DFT results

| formula | symmetry | case | theory | result | experiment |
|---|---|---|---|---|---|
| Al4PAsSb2 | P-4m2 | - | LDA | lowest optical phonon at the zone centre (negative if imaginary) 61.87 cm⁻¹ | - |
| In6Au2AgNi3 | R-3 | ε_biax = +4.5% in the (0001) plane, all other strains zero | PET-MAD-S 1.6 (machine-learned potential) | lowest optical phonon at the zone centre (negative if imaginary) 47.67 cm⁻¹ | - |
| RuAg2Br6 | R-3 | - | r2SCAN+rVV10 | lowest optical phonon at the zone centre (negative if imaginary) 27.15 cm⁻¹ | - |
| Ti3C2P | P63/mmc | - | GGA-PBEsol | lowest optical phonon at the zone centre (negative if imaginary) 118.2 cm⁻¹; resistivity from phonons at 300 K (in the basal plane) 30.27 μΩ cm; resistivity from phonons at 300 K (along c) 31.12 μΩ cm; electron-phonon coupling constant λ 0.571; electrons' mean free path at 300 K 4.667 nm | - |
| AuIr2Ca3 | P4/mmm | - | GGA-PBEsol | lowest optical phonon at the zone centre (negative if imaginary) 57.46 cm⁻¹ | - |
| CaF2-type platinum dialuminide | - | [001] axis strained uniaxially by -3.6% | r²SCAN | lowest optical phonon at the zone centre (negative if imaginary) 240.1 cm⁻¹ | - |
| Ag3AuCa | I4mm | - | r²SCAN | lowest optical phonon at the zone centre (negative if imaginary) 69.42 cm⁻¹ | - |
| Ag2GaTlO4 | P-3m1 | - | PET-MAD-S 1.6 (machine-learned potential) | lowest optical phonon at the zone centre (negative if imaginary) 20.68 cm⁻¹ | - |
| ZnTe | R3m | - | GGA-PBEsol | lowest optical phonon at the zone centre (negative if imaginary) 37.38 cm⁻¹ | - |
| AgCuHgPbTe4 | I-4 | on the lattice of AgCuHgGeTe4 | PET-OMat-S (machine-learned potential) | lowest optical phonon at the zone centre (negative if imaginary) 17.06 cm⁻¹ | - |
| lithium triniobate | Cm | P = 8 GPa | GGA-PBEsol | lowest optical phonon at the zone centre (negative if imaginary) 73.13 cm⁻¹; mean electronic relative permittivity 4.972; long-wavelength refractive index (mean over directions) 2.230 | - |
| GeSb2Se4 | R-3m | [0001] axis strained uniaxially by -0.75% | LDA | lowest optical phonon at the zone centre (negative if imaginary) 45.03 cm⁻¹ | - |
| stibnite antimony trisulfide | - | [001] axis strained uniaxially by +1% | r2SCAN+D3(BJ) | lowest optical phonon at the zone centre (negative if imaginary) 23.94 cm⁻¹ | - |
| NiIrGe2 | Pmc2_1 | - | GGA-PBEsol | lowest optical phonon at the zone centre (negative if imaginary) 91.23 cm⁻¹ | - |
| ordered Ba0.8Ca0.2Te | I4/mmm | +1.6% equibiaxial strain in (110) | GGA-PBEsol | lowest optical phonon at the zone centre (negative if imaginary) 25.42 cm⁻¹ | - |
| Al4Ir5RuMo2 | I4/mmm | [100] axis strained uniaxially by +1.6% | r²SCAN | lowest optical phonon at the zone centre (negative if imaginary) 97.51 cm⁻¹ | - |
| Ag4AuZr | P6/mmm | constrained to the ZrAuZn4 lattice | SevenNet-l3i5 (machine-learned potential) | lowest optical phonon at the zone centre (negative if imaginary) -82.43 cm⁻¹ | - |
| rhombohedral nickel carbide | - | -1% equibiaxial strain in (10-10) | PET-OMAD-S (machine-learned potential) | lowest optical phonon at the zone centre (negative if imaginary) 138.5 cm⁻¹ | - |
| Al2Ni4ZrHf | P-6m2 | - | HSE06 | lowest optical phonon at the zone centre (negative if imaginary) 117.5 cm⁻¹ | - |
| Hg4Zn2STe5 | P3m1 | - | r²SCAN | lowest optical phonon at the zone centre (negative if imaginary) 14.48 cm⁻¹ | - |
| 2H-silicon carbide | - | [11-20] axis strained uniaxially by +0.5% | r²SCAN | lowest optical phonon at the zone centre (negative if imaginary) 271.0 cm⁻¹; mean lattice thermal conductivity at 300 K 452.6 W/(m K); lattice thermal conductivity across the c axis at 300 K 476.1 W/(m K); lattice thermal conductivity along the c axis at 300 K 405.6 W/(m K); mean lattice thermal conductivity at 300 K with a single isotope of each element 509.1 W/(m K) | unstrained SiC (4H, P63mc): thermal conductivity 345 W/(m K) (single crystal, along c, 300 K, semi-insulating); unstrained SiC (6H, P63mc): thermal conductivity 4.9 W/(cm K) (in the basal plane, 298 K); unstrained SiC (phase not stated): thermal conductivity 4.9 W/(cm K), or 490 W/(m K) (300 K) |
| Ta3Nb3As3Sb2P | C2 | -0.75% biaxial strain in the (001) plane | PET-MAD-S 1.6+D3(BJ) (machine-learned potential) | lowest optical phonon at the zone centre (negative if imaginary) 84.18 cm⁻¹ | - |
| Hg3MgSeTe3 | R3m | - | PET-OMat-S (machine-learned potential) | lowest optical phonon at the zone centre (negative if imaginary) 17.98 cm⁻¹ | - |
| MgAl2Se4 | I-42m | - | GGA-PBEsol | lowest optical phonon at the zone centre (negative if imaginary) 85.38 cm⁻¹; mean electronic relative permittivity 5.754; long-wavelength refractive index (mean over directions) 2.399; birefringence (extraordinary less ordinary index) -0.086 | - |